Simulation summary

[DFT-r2SCAN] YAl12 in Fm-3m: formation energy = 0.3 eV atom⁻¹
[DFT-PBEsol] In5N2Sb3 in Cm: formation energy = 0.2 eV atom⁻¹
[revTPSS] CsPbIBr2 in Cmc21 (remark: doubtful: it includes the strain energy of another functional's geometry): formation energy = -1.3 eV atom⁻¹
[rev-vdW-DF2] Ge2AlTaO6 in R-3: formation energy = -2.4 eV atom⁻¹